Simulation summary

PBE+U gives TlMnTaO4 (P4322) a highest spin moment of any atom of 4.630 Bohr magnetons.

PW91 gives InGaNSb (#160) a formation energy of 0.1 eV/atom.